compound, case, theory, remark, result
Ge(111):H (1 H per top Ge), "etch step (*Ge)GeH3 + *Ge-H → *Ge + *Ge + GeH4(g) (GeH4 leaving, with a neighbour's H; once the site has reacted with 2 H2), in-plane cell area of 1.25 nm²", r2SCAN+rVV10, -, "transition-state shift in the cell's outward dipole moment, referenced to the surface before the step 0.10 e Å; Hirshfeld (stockholder) charge of the reacting hydrogen atom in the activated complex -0.07 e"
Si(001)-2×1 slab with Ge as its top layer and no other adsorbates, "reaction AsH* → As* + H* (decomposition of an adsorbed fragment; the group's H moves to a surface Ge atom that is bonded to its site) bridging neighbouring atoms of two dimers in one row (Ge and Ge), simulation cell of area 2.36 nm²", r2SCAN+rVV10, -, "Δμ_z per cell at the TS relative to the surface before reaction (z along the outward normal) -0.03 e Å; Hirshfeld net atomic charge of the reacting germanium in the activated complex 0.01 e; Hirshfeld net atomic charge of the reacting arsenic in the activated complex -0.01 e; Hirshfeld net atomic charge of the reacting hydrogen in the activated complex -0.06 e; Δμ_z (outward), adsorbed-product state minus pre-step surface -0.13 e Å"
clean rutile SnO2(110) surface, "etch step NF3(g) → 2 F (each on 1 Sn) + NF (on 1 O) (NF3 breaking its N-F bond), in-plane cell area of 1.29 nm²", r2SCAN+rVV10, sensitive to the slab's thickness, "outward dipole moment of the cell with the products adsorbed, relative to the unreacted surface -0.18 e Å"
(0001)-oriented beta-Si3N4 with surface concentrations of 6.0 NH2/nm2 and 6.0 NH/nm2, "reaction N-H* + N-AlMe(OiPr)* → (N)2Al(OiPr)* + CH4 (later ligand exchange; following N-H* + AlMe2(OiPr) → N-AlMe(OiPr)* + CH4; the grafted Al is bonded to one N and two NH2 of the surface), simulation cell of area 1.50 nm²", r2SCAN+rVV10, other bonds change too, Δμ_z per cell at the TS relative to the surface before reaction (z along the outward normal) 0.03 e Å; top of the slab's occupied states referenced to vacuum after the step once any gaseous product has left -4.45 eV; E_LUMO of the reacted slab vs. vacuum (any gas-phase product removed) -0.75 eV; change in outward dipole moment per cell from the pre-reaction to the post-reaction surface (any gaseous product removed) 0.11 e Å
OH-functionalized amorphous SiO2 at 4.1 OH/nm², "etch step (*O)SiF3 + HF(g) + MeOH(g) → *OH + CH3OH(g) + SiF4(g) (HF breaking the last Si-O back bond, with MeOH as the proton's relay; once the site has reacted with 2 HF), reacting Si initially has nearest neighbors F at 1.56, 1.57 and 1.57 Å and O at 1.60 Å and loses its bond to the one at 1.60 Å, 1.45 nm² cell", r2SCAN+rVV10, "one patch of a glass that a learned potential made; one site of one small amorphous model; the surface is metastable, as it has a lower form", "change in outward dipole moment per cell after the reaction step and removal of any gaseous product, relative to the surface before the step 0.09 e Å"
"amorphous Si2N2O with NH2, OH and NH surface densities of 1.7, 3.4 and 3.4 nm⁻², respectively", "etch step (*N)(*O)2Si(NH2) + HCl(g) → (*N)(*O)SiCl(NH2) + *OH (HCl breaking the Si-O back bond), fourfold-coordinated Si, initially 1.63/1.64 Å from its O neighbors and 1.71/1.72 Å from its N neighbors, 1.63 Å bond dissociates, 1.18 nm² simulation cell", r2SCAN+rVV10, "its edge-sharing tetrahedra may be unusually reactive; one patch of a glass that a learned potential made; one site of one small amorphous model; the surface is metastable, as it has a lower form", "outward dipole moment of the cell with the products adsorbed, relative to the unreacted surface -0.24 e Å"
"HfO2 (amorphous, OH coverage 6.7 nm⁻²)", "reaction O-ZrCl3* + H2O → O-ZrCl2(OH)* + HCl (co-reactant's ligand exchange; following O-H* + ZrCl4 → O-ZrCl3* + HCl; the grafted Zr is bonded to one O and one OH of the surface), simulation cell of area 1.19 nm²", r2SCAN+rVV10, one patch of a glass that a learned potential made; the saddle may be that of another motion, Δμ_z per cell at the TS relative to the surface before reaction (z along the outward normal) 0.73 e Å
Si(110) with each surface Si atom capped by one hydrogen atom, "reaction Si-H* + AlMe3 → Si-AlMe2* + CH4 (ligand exchange on a hydrogen-ended surface), simulation cell of area 1.25 nm²", r2SCAN+rVV10, -, Δμ_z per cell at the TS relative to the surface before reaction (z along the outward normal) 0.17 e Å; Hirshfeld net atomic charge of the reacting silicon in the activated complex 0.00 e; Hirshfeld net atomic charge of the reacting hydrogen in the activated complex 0.00 e; Hirshfeld net atomic charge of the reacting aluminum in the activated complex 0.41 e; Hirshfeld net atomic charge of the reacting carbon in the activated complex -0.19 e; change in outward dipole moment per cell from the pre-reaction to the post-reaction surface (any gaseous product removed) 0.13 e Å